DFT results

Task: estimate the r2SCAN result for the Ca-Ag-Al compound Ca2Ag4Al3 in Cmce, #64.
Answer: formation energy from the elements -0.3 eV atom⁻¹

Task: estimate the r2SCAN+rVV10 result for calcium yttrium telluride (CaY4Te5) in I4/m, #87.
Answer: DOS at E_F with SOC 0.51 per eV per atom

Task: estimate the HSE06 result for Y2Ag5F12 in C2/m.
Answer: theoretical minimum direct band gap 1.97 eV

Task: estimate the HSE06 result for cesium lithium thorium bromide (CsLiThBr6) in P-31c, #163.
Answer: theoretical E_gap 5.6 eV

Task: estimate the r2SCAN result for Y5ScSe6 in C2/m.
Answer: C_abs/V of a small sphere in water (400–700 nm) 53 μm²/μm³ and C_abs/V of a small sphere in water (700–1350 nm) 5.6 μm²/μm³

Task: estimate the r2SCAN result for the Hf-Zr compound Hf3Zr13 in Amm2, #38.
Answer: number of electrons in occupied 5d states per Hf atom 3.0, occupied Hf 5d band center relative to the Fermi level -1.64 eV, number of electrons in occupied 4d states per Zr atom 3.1 and occupied Zr 4d band center relative to the Fermi level -1.59 eV

Q: What does HSE06 give for K3BiAs6Se12 in P-3, #147?
A: The theoretical E_gap is 2.1 eV.

Q: What does r2SCAN give for strontium silver fluoride (Sr4AgF10) in R-3m, #166?
A: The electron effective mass m* is 3.30 m₀.